Calculations on the (210) facet of orthorhombic NiTiSi (space group Pnma, orthorhombic) (without spin polarization) with DFT-r2SCAN yield a work function φ of 4.61 eV.
With DFT-r2SCAN, we obtain for the (310) facet of InCu2Se2S (space group Cmc21, orthorhombic) a work function φ of 5.47 eV.
With DFT-r2SCAN, we obtain for the (01-12) facet of MoW7 (space group R-3m, rhombohedral) a work function φ of 4.84 eV.
Calculations on the (20-1) facet of Re2Sc2B2C (space group C2/m, monoclinic) with DFT-r2SCAN yield a work function φ of 3.64 eV.